crystal	symmetry	theory	remark	net magnetic moment μ [μB/atom]
Nd$_{11}$Ni$_4$In$_9$	Cmmm	r²SCAN	4f moments left out	0.0